[PET-MAD-S 1.6 (machine-learned potential)] HfRuAl2 [I-4m2]: highest Gamma-point phonon wavenumber of the calculated cell = 348.0 cm^-1
[SG4] ordered Sr0.75Ca0.25S [#221]: highest Gamma-point phonon wavenumber of the calculated cell = 231.9 cm^-1, polycrystalline Poisson's ratio ν (Hill average) = 0.232, polycrystalline P-wave velocity = 5.407 km s⁻¹, aggregate shear-wave velocity VS = 3.195 km s⁻¹, Debye temperature from elastic constants = 357.1 K